{"compound": "Ba2ZrSnO6", "space_group": "P4/mmm, No. 123", "method": "rigid-ion Morse (force field)", "remark": "without LO-TO splitting", "ω_max(Γ) [cm^-1]": 846}
{"compound": "Sr2AlTaSe6", "space_group": "C2/m, No. 12", "method": "MACE-MPA-0 (machine-learned potential)", "remark": "without LO-TO splitting", "ω_max(Γ) [cm^-1]": 240}
{"compound": "ordered Zr0.5Ti0.5", "space_group": "Pm-3m, No. 221", "method": "EAM (force field)", "remark": "without LO-TO splitting", "ω_max(Γ) [cm^-1]": 228}
{"compound": "Ge2Ga2Te5", "space_group": "Cm", "method": "PET-OMat-S (machine-learned potential)", "remark": "without LO-TO splitting", "ω_max(Γ) [cm^-1]": 184}
{"compound": "ZrSc5N6", "space_group": "C2/m, No. 12", "method": "PET-OMat-S (machine-learned potential)", "remark": "without LO-TO splitting", "ω_max(Γ) [cm^-1]": 613}
{"compound": "Al6P5As", "space_group": "P3m1, No. 156", "method": "PET-MAD-S 1.6 (machine-learned potential)", "remark": "without LO-TO splitting", "ω_max(Γ) [cm^-1]": 482}
{"compound": "Na2InSn", "space_group": "P6_3/mmc, No. 194", "method": "MACE-MPA-0 (machine-learned potential)", "remark": "without LO-TO splitting", "ω_max(Γ) [cm^-1]": 157}
{"compound": "ZrSSe", "space_group": "C2/m", "system": "+0.75% uniaxial strain along [010]", "method": "PET-OMat-S+D3(BJ) (machine-learned potential)", "remark": "without LO-TO splitting", "ω_max(Γ) [cm^-1]": 313}